DFT results

We ran HSE06 on monoclinic SbInSe<sub>2</sub> (Cm, monoclinic) and found that its formation energy is -0.27 eV/atom.

We ran RPA@r²SCAN on KSrP (F-43m) and found that its formation energy is -0.80 eV/atom.

We ran LDA on orthorhombic Zn<sub>3</sub>HgCdS<sub>5</sub> (Imm2, orthorhombic) and found that its formation energy is -0.74 eV/atom.

When tetragonal Zn<sub>3</sub>La<sub>2</sub>Sc (P4/mmm, tetragonal) is calculated with r²SCAN, the formation energy is -0.33 eV/atom.

We ran LDA on monoclinic Sn<sub>4</sub>PbMgSe<sub>6</sub> (P2/m, monoclinic) and found that its formation energy is -0.52 eV/atom.

We ran PET-OMat-S (machine-learned potential) on Ga3AlN2As2 (P3m1) and found that its formation energy is -0.21 eV/atom.

When tetragonal CdMgS<sub>2</sub> (I4<sub>1</sub>/amd, tetragonal) is calculated with MS2 (remark: doubtful: it includes the strain energy of another functional's geometry), the formation energy is -1.04 eV/atom.

We ran GGA-PBEsol on rhombohedral HgPb<sub>3</sub>Se<sub>2</sub>Te<sub>2</sub> (R-3m, rhombohedral) and found that its formation energy is -0.32 eV/atom.